First-principles data

At the r2SCAN level, As substituting for Sn in Hf2Sn [I4/mcm] (1 in 8) shows a D(E) averaged from about 0.4 eV below to about 0.4 eV above E_F of 0.393 states/eV per atom. At the HSE06 level, Pt substituting for Al in AlB2 [P6/mmm] (1 in 24) shows a D(E) averaged from about 0.4 eV below to about 0.4 eV above E_F of 0.116 states/eV per atom. According to PBEsol, ZnHgBa4Cu2O8 [I4/mmm] has a D(E) averaged from about 0.4 eV below to about 0.4 eV above E_F of 0.100 states/eV per atom and a mixing enthalpy with respect to P4/mmm HgBa2CuO4 and P4/mmm ZnBa2CuO4 of 1.340 meV per atom. At the r2SCAN+SOC level, an Au dopant on a Pt site in Ru4Pt [P63/mmc] (16.7% Au doping) shows a D(E) averaged from about 0.4 eV below to about 0.4 eV above E_F of 0.908 states/eV per atom. According to PBEsol, a Hg dopant on an Al site in YCu2Al3 [P6/mmm] (on 1 of 18 sublattice sites) has a D(E) averaged from about 0.4 eV below to about 0.4 eV above E_F of 0.271 states/eV per atom. According to HSE06, a neutral vacancy on the Zn sublattice in Sc4Ir2PdZn [R-3m] (32-site supercell) has a D(E) averaged from about 0.4 eV below to about 0.4 eV above E_F of 0.413 states/eV per atom. At the r2SCAN+rVV10 level, a neutral Ca vacancy in Ca2Cr3O8 [C2/m] (26-atom cell) (remark: doubtful: the average over energy may be far from the value at the Fermi level itself, and can even change the other way) shows a D(E) averaged from about 0.4 eV below to about 0.4 eV above E_F of 0.278 states/eV per atom. According to HSE06, a Fe dopant on a Cu site (14-fold site) in WRuCu2Al6 [C2] (on 1 of 6 sublattice sites) has a D(E) averaged from about 0.4 eV below to about 0.4 eV above E_F of 0.335 states/eV per atom.